Computed values

| compound | symmetry | functional | ΔEg (smallest vertical gap minus band gap, HSE06 with SOC) [eV] | spin–orbit lowering of the HSE06 gap Eg [eV] |
|---|---|---|---|---|
| Al2TeS2 | I41md, no. 109 | HSE06 with spin-orbit coupling | 0.02 | 0.07 |
| K3CsF4 | I-43m, no. 217 | HSE06 with spin-orbit coupling | 0.01 | 0.03 |
| PtS2Cl6 | P-1, no. 2 | HSE06 with spin-orbit coupling | 0.00 | 0.14 |
| RaThBr6 | R-3 | HSE06 with spin-orbit coupling | 0.13 | 0.13 |
| PdTe2Cl6 | P-1, no. 2 | HSE06 with spin-orbit coupling | 0.61 | 0.00 |
| SnMgLi2S4 | P2/m, no. 10 | HSE06 with spin-orbit coupling | 0.28 | 0.00 |
| Cu2MgCaAs2 | P21/m, no. 11 | HSE06 with spin-orbit coupling | 0.50 | 0.02 |
| rocksalt-derived NbMg2N3 | C2/m, no. 12 | HSE06 with spin-orbit coupling | 0.41 | 0.02 |
| ZnY2Se4 spinel | - | HSE06 with spin-orbit coupling | 0.00 | 0.15 |
| CaSrS2 | R-3m, no. 166 | HSE06 with spin-orbit coupling | 0.71 | 0.03 |
| demicheleite-(I) (BiSI) | - | HSE06 with spin-orbit coupling | 0.08 | 0.90 |
| cubic TiPbO3 | - | HSE06 with spin-orbit coupling | 0.03 | 0.04 |